Formula	Case	Method	Remark	Oxygen-17 quadrupolar coupling C_Q [MHz]
amorphous In-Ga oxide (In:Ga = 1:1)	O atom (bonded to 1 In and 2 Ga; 2.89 Å from the defect) at an O vacancy holding one H (charge +1; as H on metal; the missing O was bonded to 1 In and 2 Ga; nearest metals Ga at 1.9 Å, In at 2.2 Å, Ga at 2.4 Å, Ga at 2.9 Å and Ga at 3.5 Å)	LAK on r²SCAN geometries	such values missed their lab check; a learned potential made the glass	5.67
amorphous In-Zn-O with In:Zn = 1:5	O atom (bonded to 4 Zn; 3.03 Å from the defect) at interstitial H (charge -1; as a hydroxyl; nearest metals Zn at 2.4 Å, Zn at 2.6 Å, Zn at 2.7 Å, Zn at 2.9 Å and Zn at 3.0 Å)	HSE06 on r²SCAN geometries	such values missed their lab check; a learned potential made the glass; it may ionize in a larger cell; metals trap two of the electrons, and in HSE06 such forms are almost never as stable as charge +1	-2.22